amorphous In-Ga-O with In:Ga = 3:1, In atom (bonded to 5 O at 2.07 to 2.27 Å), quenched sample no. 2, free of defects / r2SCAN meta-GGA (remark: such values missed their lab check, which had only other elements; a learned potential made the glass) / indium-115 quadrupolar coupling C_Q -163 MHz / quadrupole asymmetry parameter η 0.67